{"formula": "AgHF2 (10-10)", "sg": "R-3m, No. 166", "case": "7.8 Å thick", "xc": "DFT (PBE)", "specific surface energy [J m-2]": 0.26}
{"formula": "V2CSi", "sg": "R-3m", "case": "(11-20) surface, 8.6 Å film", "xc": "PET-OMAD-S (machine-learned potential)", "specific surface energy [J m-2]": 2.74}
{"formula": "wurtzite GaSb (10-10)", "sg": "P6_3mc, No. 186", "case": "3.8 Å thick", "xc": "DFT (PBE)", "specific surface energy [J m-2]": 0.33}
{"formula": "D022-TiGa3 (100)", "case": "7.5 Å thick", "xc": "DFT-LDA", "remark": "doubtful: it includes the strain energy of another functional's geometry", "specific surface energy [J m-2]": 1.84}
{"formula": "Pd2Ni3", "sg": "C2/m", "case": "(100) surface, 7.4 Å film", "xc": "DFT (PBE)", "specific surface energy [J m-2]": 1.82}
{"formula": "ZrTiSi2", "sg": "Pmn21", "case": "(010) surface, 20.3 Å film", "xc": "DFT (PBE)", "specific surface energy [J m-2]": 2.41}
{"formula": "GeSi2N4 (010)", "sg": "P2_1/m, No. 11", "case": "4.5 Å thick", "xc": "DFT (PBE)", "specific surface energy [J m-2]": 2.51}
{"formula": "diaspore (HAlO2)", "case": "(010) slab, 7.1 Å thick", "measured": "HAlO2 (boehmite, Cmcm): mean surface energy 0.5 J/m²", "xc": "DFT (PBEsol)", "specific surface energy [J m-2]": 1.83}
{"formula": "ordered Sc0.5Al0.5N (10-10)", "sg": "R-3m, No. 166", "case": "5.2 Å thick", "xc": "PET-OMat-S+D3(BJ) (machine-learned potential)", "specific surface energy [J m-2]": 3.21}
{"formula": "Pb2PF (11-20)", "sg": "R-3m, No. 166", "case": "6.2 Å thick", "xc": "PET-MAD-S 1.6 (machine-learned potential)", "specific surface energy [J m-2]": 0.62}
{"formula": "Mg2Pt3O8 (0001)", "sg": "R-3m, No. 166", "case": "14.5 Å thick", "xc": "MACE-MPA-0+D3(BJ) (machine-learned potential)", "specific surface energy [J m-2]": 1.00}
{"formula": "PbLi2Sn (110)", "sg": "Fm-3m, No. 225", "case": "7.4 Å thick", "xc": "PET-OMat-S (machine-learned potential)", "specific surface energy [J m-2]": 0.49}
{"formula": "Fe4Ni", "sg": "I4/m", "case": "(110) surface, 8.9 Å film", "xc": "DFT (PBEsol)", "specific surface energy [J m-2]": 2.99}
{"formula": "IrPtSi2 (010)", "sg": "P2_1/m, No. 11", "case": "3.6 Å thick", "xc": "SevenNet-l3i5 (machine-learned potential)", "specific surface energy [J m-2]": 1.08}
{"formula": "marcasite-type NiSb2 (001)", "case": "11.7 Å thick", "xc": "PET-MAD-S 1.6 (machine-learned potential)", "specific surface energy [J m-2]": 1.01}
{"formula": "ordered Ta0.5Nb0.5P (010)", "sg": "Pmm2, No. 25", "case": "8.3 Å thick", "xc": "SevenNet-0 (machine-learned potential)", "specific surface energy [J m-2]": 2.11}
{"formula": "Co2ZrSi2", "sg": "I4/mmm", "case": "(100) surface, 3.7 Å film", "xc": "DFT (PBE)", "remark": "doubtful: it includes the strain energy of another functional's geometry", "specific surface energy [J m-2]": 2.41}
{"formula": "ordered Zr0.5Ti0.5O2 (100)", "sg": "I-4m2, No. 119", "case": "5.9 Å thick", "xc": "rigid-ion Morse (force field)", "specific surface energy [J m-2]": 1.74}
{"formula": "WAs (10-10)", "sg": "P6_3mc, No. 186", "case": "7.9 Å thick", "xc": "DFT (PBE)", "specific surface energy [J m-2]": -0.11}
{"formula": "WN (10-10)", "sg": "P6_3mc, No. 186", "case": "10.1 Å thick", "xc": "PET-OMat-S (machine-learned potential)", "specific surface energy [J m-2]": 0.93}
{"formula": "Ni3Fe", "sg": "I4/mmm", "case": "(100) surface, 7.0 Å film", "xc": "MACE-MPA-0 (machine-learned potential)", "specific surface energy [J m-2]": 2.63}
{"formula": "AgInGe2O6", "sg": "R-3", "case": "(11-20) surface, 10.4 Å film", "xc": "PBE+D3(BJ)", "remark": "doubtful: it includes the strain energy of another functional's geometry", "specific surface energy [J m-2]": 0.64}
{"formula": "Pd2AuSn2 (11-20)", "sg": "P3m1, No. 156", "case": "8.9 Å thick", "xc": "DFT (PBEsol)", "specific surface energy [J m-2]": 0.95}
{"formula": "cubic ZnTe (110)", "case": "8.7 Å thick", "measured": "surface energy 0.56 J/m² ((110) face, fracture energy, fracture experiments)", "xc": "PBE+D3", "remark": "doubtful: it includes the strain energy of another functional's geometry", "specific surface energy [J m-2]": 0.42}